Simulation summary

Formula; Space group; Theory; Remark; Enthalpy of mixing ΔH_mix from the I4mm end members K₂AgBr₅ and K₂AuBr₅ [meV per atom]
AgAuBr₁₀K₄; P4mm, tetragonal; LAK; doubtful: it includes the strain energy of another functional's geometry; -1.021